Calculated properties

[r2SCAN] Ti2CSn MAX phase [P63/mmc]: atomic volume = 14.9 Å³ per atom
[GFN1-xTB (tight binding)] ordered Sn0.25Si0.25Ge0.5 [P31m, #157]: atomic volume = 25.6 Å³ per atom
[WC] ordered PbS0.5Se0.5 [Pmm2, #25], +0.5% uniaxial strain parallel to [010] (remark: doubtful): atomic volume = 27.8 Å³ per atom
[SevenNet-0 (machine-learned potential)] CuGaTi2O6 [R3, #146], +0.8% uniaxial strain parallel to [1-100]: atomic volume = 10.6 Å³ per atom